Q: What does HSE06 on r2SCAN+rVV10 geometries give for ZrO2 in the polar orthorhombic Pca2_1 structure with La replacing 6.25% and Y replacing 6.25% of the cations, charge-balanced by vacancies on 3.12% of the O sites (zero external stress, random alloy modelled by one Zr28La2Y2O62 SQS) (remark: not checked against measurements; the polar phase is strongly distorted)?
A: The calculated VBM–CBM gap (counting any defect levels) is 5.18 eV.

Task: estimate the DFT (r2SCAN) result for Hf0.5Zr0.5O2:Al (6.25 cat%) in the monoclinic P21/c phase with compensating V_O on 1.56% of sites (zero external stress, random alloy modelled by one Hf15Zr15Al2O63 SQS) (remark: not checked against measurements).
Answer: calculated VBM–CBM gap (counting any defect levels) 4.28 eV

Q: What does r2SCAN+rVV10 give for tetragonal P42/nmc ZrO2 with Ca substituting 3.12% of the cation sites and charge-compensating vacancies on 1.56% of the O sites (+2% biaxial strain relative to the polar phase's (111) plane, lowest-energy orientation for this phase, one Zr31CaO63 SQS cell) (remark: not checked against measurements; the tetragonal cell is distorted, and is tetragonal only on average)?
A: The calculated VBM–CBM gap (counting any defect levels) is 4.30 eV.

Task: estimate the DD-PBE0 on r2SCAN+rVV10 geometries result for rutile-structured TiO2 with 1 magnesium substituted for titanium and 1 missing oxygen atom per 8 formula units ((110) film, biaxial strain ε = +2%, minimum-energy configuration among those sampled, P1) (remark: not checked against measurements; for one orientation of the dopants).
Answer: calculated VBM–CBM gap 3.72 eV

Q: What does HSE06 on r2SCAN+rVV10 geometries give for TiO2 (α-PbO2 prototype, 8 f.u.) with 2 Al-for-Ti and 1 Mo-for-Ti substitutions (stress-free C2 structure, lowest-energy arrangement identified) (remark: not checked against measurements; the α-PbO2-type cell's phonons weren't tested)?
A: The calculated VBM–CBM gap is 3.48 eV.

Task: estimate the r2SCAN+rVV10 result for a 180° wall with an (010) wall plane in the polar o-phase (Pca2_1) of HfO2 (ε_biaxial = +2% in the plane perpendicular to the polar axis, tetragonal pattern preserved, polar layers in register) (remark: not checked against measurements).
Answer: calculated VBM–CBM gap (of a single domain, on the supercell's k-mesh) 4.98 eV, calculated VBM–CBM gap (with the walls, on the supercell's k-mesh) 4.94 eV, valence band maximum relative to that of a single domain 0.03 eV and change in conduction band minimum from the single-domain value 0.00 eV

Q: What does DFT (LDA) give for w-AlN:Gd with Gd at 8.33% of cation sites ((0001) film, +2% epitaxial strain, one Al44Gd4N48 SQS supercell) (remark: the same calculation in HSE06 missed its lab check; 4f levels left out)?
A: The calculated VBM–CBM gap (counting any defect levels) is 3.50 eV.

Task: estimate the HSE06 on r2SCAN+rVV10 geometries result for tetragonal Hf0.5Zr0.5O2:Ti (P42/nmc, Ti at 6.25% of cations) (-2% biaxial strain relative to the polar phase's (001) plane, lowest-energy orientation for this phase, one Hf15Zr15Ti2O64 SQS cell) (remark: not checked against measurements).
Answer: calculated VBM–CBM gap (counting any defect levels) 5.11 eV

Q: What does DFT (LDA) give for an AbA BcB-stacked WSe2 bilayer at 0° twist (biaxial strain of +1%, stacking sequence read from the bottom up, capital letters denote anions) (remark: not checked against measurements)?
A: The calculated VBM–CBM gap is 1.24 eV.

Q: What does HSE06 on r2SCAN+rVV10 geometries give for Pca2₁ ZrO2 with 3.12% Ba on cation sites, compensated by vacancies on 1.56% of O sites (biaxially strained (+2%) (001) film, single Zr31BaO63 SQS, coherent polarization reversal by exchange of the polar and nonpolar spacer layers)?
A: The calculated VBM–CBM gap (at the transition state) is 5.15 eV.

Task: estimate the HSE06 on r2SCAN+rVV10 geometries result for wurtzite GaN with Sc on 41.7% of the cation sites, with the dopants filling whole columns along c (stress-free, Ga28Sc20N48 cell) (remark: this method missed its lab check).
Answer: calculated VBM–CBM gap (counting any defect levels) 3.94 eV

Q: What does HSE06 on r2SCAN+rVV10 geometries give for polar orthorhombic Hf0.5Zr0.5O2 with Sn substituting for 18.8% of the cations (zero stress, single Hf13Zr13Sn6O64 SQS, lowest-energy unconstrained switching path found, 32 f.u. reversed) (remark: the saddle is unconfirmed)?
A: The calculated VBM–CBM gap (at the transition state) is 5.64 eV.

Task: estimate the HSE06 on r2SCAN+rVV10 geometries result for Pca2₁ ZrO2 with Gd on 3.12% and Ta on 3.12% of the cation sites (stress-free, one SQS (Zr30GdTaO64), homogeneous switching, polar layers become spacers and spacers become polar) (remark: the band's highest image may be no saddle; another path to the same state is lower; 4f levels left out).
Answer: calculated VBM–CBM gap (at the transition state) 5.86 eV

Q: What does HSE06 on r2SCAN+rVV10 geometries give for antipolar orthorhombic Pbca ZrO2 with cation fractions of 12.5% scandium and 12.5% tantalum (zero external stress, random alloy modelled by one Zr24Sc4Ta4O64 SQS) (remark: not checked against measurements)?
A: The calculated VBM–CBM gap (counting any defect levels) is 5.10 eV.

Task: estimate the DD-PBE0 on r2SCAN+rVV10 geometries result for a (001) superlattice of rutile TiO2 and HfO2 (2 and 2 cation planes in turn, stress-free, space group I-4) (remark: not checked against measurements; functionals give different space groups).
Answer: calculated VBM–CBM gap 3.92 eV

Task: estimate the HSE06 on r2SCAN+rVV10 geometries result for Ca and Ge co-doped wurtzite AlN (12.5% and 12.5% of cation sites, respectively) (zero stress, single Al36Ca6Ge6N48 SQS, lowest-energy unconstrained switching path found, 48 f.u. reversed).
Answer: calculated VBM–CBM gap (at the transition state) 3.38 eV

Task: estimate the HSE06 on r2SCAN+rVV10 geometries result for polar orthorhombic (Pca21) HfO2 with Mg on 6.25% of the cation sites and compensating vacancies on 3.12% of the O sites ((111) film at 0% biaxial strain, one quasi-random Hf30Mg2O62 cell) (remark: not checked against measurements).
Answer: calculated VBM–CBM gap (counting any defect levels) 5.45 eV

Task: estimate the DFT (PBEsol) result for planar-constrained hexagonal h-Al0.67Sc0.33N with 16.7% of the cations replaced by B (zero external stress, random alloy modelled by one Al24Sc16B8N48 SQS) (remark: the same calculation in HSE06 missed its lab check).
Answer: calculated VBM–CBM gap (counting any defect levels) 1.19 eV

Q: What does DFT (LDA) give for anatase TiO2 with 2 V for Ti and 2 N for O in 8 formula units (lowest arrangement found, stress-free, space group P21) (remark: not checked against measurements)?
A: The calculated VBM–CBM gap is 1.10 eV.

Task: estimate the HSE06 on r2SCAN+rVV10 geometries result for wurtzite Al0.75Sc0.25N with Y on 2.08% of the cation sites (stress-free, one quasi-random Al35Sc12YN48 cell, uniform polarization reversal through the layered hexagonal structure).
Answer: calculated VBM–CBM gap (at the transition state) 3.10 eV

Q: What does DFT (LDA) give for a 5-layer stack of WS2 in AbA BcB AbA BaB CbC stacking (sites labeled bottom to top, uppercase for anions and lowercase for cations) (remark: not checked against measurements)?
A: The calculated VBM–CBM gap is 0.93 eV.

Q: What does DFT (LDA) give for antipolar Pbca-ZrO2 with 12.5% of the host cations replaced by gallium and 3.12% of the oxygen sites left vacant to compensate (zero external stress, random alloy modelled by one Zr28Ga4O62 SQS) (remark: not checked against measurements)?
A: The calculated VBM–CBM gap (counting any defect levels) is 3.63 eV.

Q: What does HSE06 on r2SCAN+rVV10 geometries give for an antiparallel bilayer of boron phosphide on MoS2 in AbA Cb stacking (site letters run upward, cations lowercase and anions uppercase, layers constrained to equal in-plane lattice constants) (remark: not checked against measurements)?
A: The calculated VBM–CBM gap is 1.29 eV.

Q: What does HSE06 on r2SCAN+rVV10 geometries give for tetragonal P42/nmc Hf0.5Zr0.5O2 with Mg substituting 3.12% of the cation sites and charge-compensating vacancies on 1.56% of the O sites (+2% biaxial strain relative to the polar phase's (111) plane, lowest-energy orientation for this phase, one Zr16Hf15MgO63 SQS cell) (remark: not checked against measurements; the tetragonal cell is distorted, and is tetragonal only on average)?
A: The calculated VBM–CBM gap (counting any defect levels) is 5.68 eV.